{"compound": "hexagonal NaBaBi", "space_group": "P-62m, no. 189", "method": "r2SCAN+rVV10 and r2SCAN", "longitudinal piezoelectric e constant maximised over direction [C m⁻²]": 0.11, "maximum longitudinal piezoelectric strain coefficient [pC/N]": 3.4, "max. piezo charge constant d (shear mode) [pC/N]": 6.8, "hydrostatic charge coefficient dh (absolute value) [pC/N]": 0.0, "maximum longitudinal g coefficient [mV m/N]": 22.9, "maximum piezoelectric coupling k² for the thickness mode [%]": 0.2}
{"compound": "monoclinic LiCaAlN2", "space_group": "P2_1/c, no. 14", "system": "hole carriers", "method": "r2SCAN with spin–orbit coupling", "Seebeck coefficient at 300 K and a carrier concentration of 1e+18 cm⁻³ [uV/K]": 668, "Seebeck coefficient at 300 K and a carrier concentration of 1e+19 cm⁻³ [uV/K]": 471, "Seebeck coefficient at 300 K and a carrier concentration of 1e+20 cm⁻³ [uV/K]": 280, "Seebeck coefficient at 300 K and a carrier concentration of 1e+21 cm⁻³ [uV/K]": 126}